Computed values

the gas-phase abstraction MoH2Cp2 + CH3 → MoHCp2 + CH4 / ωB97M-V//ωB97X-D3(BJ) (remark: this method missed its lab check on activation energies) / activation enthalpy at 298 K (from separated reactants, doublet path): 5.7 kJ/mol
gas-phase reaction Nb(OMe)5 + H2O → Nb(OH)(OMe)4 + MeOH / ωB97M-V//PBE0-D3(BJ) (remark: not checked against measurements; the saddle lies below the separated products; the reactants first form a complex; the barrier from the reactants' complex may be much higher) / activation enthalpy at 298 K (one step, from separated reactants): -18.4 kJ/mol / Gibbs energy of activation at 298 K and 1 bar (one step, from separated reactants): 31 kJ/mol / Gibbs energy of activation at 500 K and 1 bar (one step, from separated reactants): 65 kJ/mol / Gibbs energy of activation at 700 K and 1 bar (one step, from separated reactants): 99 kJ/mol
the gas-phase reaction GeI4 + H2O → GeI3(OH) + HI / r2SCAN-D4//PBE0-D3(BJ) (remark: not checked against measurements; the barrier from the reactants' complex may be much higher) / activation enthalpy at 298 K (one step, from separated reactants): 90.5 kJ/mol
gas-phase reaction Si(CH3)3(NHSi(CH3)3) + cyclo[OSiH2OSiH2] → Si(CH3)3(NHSiH2OSiH2OSi(CH3)3), second reactant: a molecular model of a siloxane ring of two Si; surface modeled: silica / PBE0-D3(BJ)//ωB97X-D3(BJ) (remark: not checked against measurements) / activation enthalpy at 298 K (from separated reactants, singlet path): 36.4 kJ/mol
gas-phase reaction HfEt(OMe)3 → HfH(OMe)3 + C2H4 / PBE0-D3(BJ) (remark: not checked against measurements) / activation enthalpy at 298 K (one step): 149.0 kJ/mol / activation entropy at 298 K and 1 bar (one step): -11 J/(mol K)
gas-phase reaction NbF<sub>5</sub> + CH<sub>3</sub>OH → Nb(CH<sub>3</sub>O)F<sub>4</sub> + HF / ωB97M-V//ωB97X-D3(BJ) (remark: this method missed its lab check on activation energies; the saddle lies below the separated products) / activation enthalpy at 298 K (from separated reactants, singlet path): -4.3 kJ/mol
gas-phase reaction Al(OEt)3 → Al(OH)(OEt)2 + C2H4 / CCSD(T)//PBE0-D3(BJ) (remark: not checked against measurements) / activation enthalpy at 298 K (one step): 268.5 kJ/mol
gas-phase reaction Zn(acac)2 + HF → ZnF(acac) + Hacac, acac: acetylacetonato / ωB97M-V//PBE0-D3(BJ) (remark: not checked against measurements; the saddle lies below the separated products; the barrier from the reactants' complex may be much higher) / activation enthalpy at 298 K (one step, from separated reactants): 5.2 kJ/mol / Gibbs energy of activation at 298 K and 1 bar (one step, from separated reactants): 44 kJ/mol / Gibbs energy of activation at 500 K and 1 bar (one step, from separated reactants): 72 kJ/mol / Gibbs energy of activation at 700 K and 1 bar (one step, from separated reactants): 100 kJ/mol
gas-phase oxidative addition IrCp(CO) + H2O → IrHCp(OH)(CO) / PW6B95-D3(BJ)//ωB97X-D3(BJ) (remark: the same calculation in ωB97M-V missed its lab check on activation energies; strong spin-orbit coupling is left out) / activation enthalpy at 298 K (from separated reactants, triplet path): 122.7 kJ/mol
the gas-phase oxidative addition Pt(CH3)2(cod) + CH3OH → PtH(CH3O)(CH3)2(cod), cod: 1,5-cyclooctadiene / PW6B95-D3(BJ)//ωB97X-D3(BJ) (remark: the same calculation in ωB97M-V missed its lab check on activation energies; part of the path wasn't followed, so the barrier may be higher) / activation enthalpy at 298 K (from separated reactants, singlet path): 187.7 kJ/mol
gas-phase reaction HfI4 + B(OH)(OSiH3)2 → Hf(OB(OSiH3)2)I3 + HI, second reactant: a molecular model of boron's hydroxyl; surface modeled: silica / ωB97M-V//ωB97X-D3(BJ) (remark: not checked against measurements; another of the model's groups binds in the highest saddle, which may lie too low) / activation enthalpy at 298 K (from separated reactants, singlet path): 1.9 kJ/mol
vapor-phase ligand metathesis of HfCl<sub>4</sub> with Si<sub>2</sub>H<sub>6</sub> giving HfHCl<sub>3</sub> and SiH<sub>3</sub>SiH<sub>2</sub>Cl / PW6B95-D3(BJ)//ωB97X-D3(BJ) (remark: not checked against measurements; the saddle lies below the separated products) / activation enthalpy at 298 K (from separated reactants, singlet path): 99.2 kJ/mol
gas-phase ligand exchange between SiCl(CH<sub>3</sub>)<sub>3</sub> and SiH<sub>3</sub>N(CH<sub>3</sub>)<sub>2</sub> to give SiCl(CH<sub>3</sub>)<sub>2</sub>(N(CH<sub>3</sub>)<sub>2</sub>) and SiH<sub>3</sub>CH<sub>3</sub> / ωB97M-V//ωB97X-D3(BJ) (remark: not checked against measurements) / activation enthalpy at 298 K (from separated reactants, singlet path): 167.6 kJ/mol
gas-phase abstraction Ru(CH2CHCHCH2)(PhEt) + OH → Ru(cyclo[C(CHCH3)CHCHCHCHCH])(CH2CHCHCH2) + H2O, PhEt: ethylbenzene / r2SCAN-D4//ωB97X-D3(BJ) (remark: the same calculation in ωB97M-V missed its lab check on activation energies) / activation enthalpy at 298 K (from separated reactants, doublet path): -89.9 kJ/mol
the gas-phase reaction Te(OMe)2 → TeH(OMe) + HCHO / CCSD(T)//PBE0-D3(BJ) (remark: not checked against measurements) / activation enthalpy at 298 K (one step): 185.5 kJ/mol
gas-phase reaction MoH2Cp2 + Si(OH)(OSiH3)3 → MoH(OSi(OSiH3)3)Cp2 + H2, second reactant: a molecular model of a lone silanol; surface modeled: silica / r2SCAN-D4//ωB97X-D3(BJ) (remark: not checked against measurements) / activation enthalpy at 298 K (from separated reactants, singlet path): 138.6 kJ/mol
gas-phase abstraction Ir(MeCp)(chd) + OH → Ir(cyclo[C(CH2)CHCHCHCH])(chd) + H2O, chd: 1,3-cyclohexadiene / PBE0-D3(BJ)//ωB97X-D3(BJ) (remark: the same calculation in ωB97M-V missed its lab check on activation energies) / activation enthalpy at 298 K (from separated reactants, doublet path): -19.4 kJ/mol
gas-phase reaction BHF2 → BF + HF / ωB97M-V//PBE0-D3(BJ) (remark: this method missed its lab check on main-group barriers) / activation enthalpy at 298 K (one step): 416.1 kJ/mol
gas-phase reaction Pt(MeCp)Me3 + H2O → Pt(MeCp)Me2(OH) + CH4 / r2SCAN-D4//PBE0-D3(BJ) (remark: not checked against measurements; the barrier from the reactants' complex may be much higher) / activation enthalpy at 298 K (one step, from separated reactants): 142.1 kJ/mol
gas-phase reaction Fe(acac)2 + H2O → Fe(OH)(acac) + Hacac, acac: acetylacetonato / ωB97M-V (remark: not checked against measurements; the saddle lies below the separated products; the barrier from the reactants' complex may be much higher) / activation enthalpy at 298 K (one step, from separated reactants): 20.5 kJ/mol / Gibbs energy of activation at 298 K and 1 bar (one step, from separated reactants): 59 kJ/mol / Gibbs energy of activation at 500 K and 1 bar (one step, from separated reactants): 87 kJ/mol / Gibbs energy of activation at 700 K and 1 bar (one step, from separated reactants): 115 kJ/mol / activation entropy at 298 K and 1 bar (one step, from separated reactants): -129 J/(mol K)
gas-phase reaction TiCl3(StBu) → TiCl3(SH) + Me2C=CH2 / CCSD(T)//ωB97M-V (remark: not checked against measurements; a lower saddle may have been missed) / activation enthalpy at 298 K (one step): 154.9 kJ/mol
the gas-phase reaction NbF5 + H2O → NbF4(OH) + HF / CCSD(T)//PBE0-D3(BJ) (remark: not checked against measurements; the saddle lies below the separated products; the barrier from the reactants' complex may be much higher) / activation enthalpy at 298 K (one step, from separated reactants): 6.6 kJ/mol
the gas-phase abstraction Ir(MeCp)(cod) + OH → Ir(cyclo[CH2CH2CHCHCH2CHCHCH])(MeCp) + H2O, cod: 1,5-cyclooctadiene / PBE0-D3(BJ)//ωB97X-D3(BJ) (remark: the same calculation in ωB97M-V missed its lab check on activation energies) / activation enthalpy at 298 K (from separated reactants, doublet path): -35.0 kJ/mol
gas-phase reaction SiH3(OiPr) → SiH2 + iPrOH / ωB97M-V//PBE0-D3(BJ) (remark: not checked against measurements) / activation enthalpy at 298 K (one step): 312.8 kJ/mol / Gibbs energy of activation at 298 K and 1 bar (one step): 314 kJ/mol / Gibbs energy of activation at 500 K and 1 bar (one step): 314 kJ/mol / Gibbs energy of activation at 700 K and 1 bar (one step): 314 kJ/mol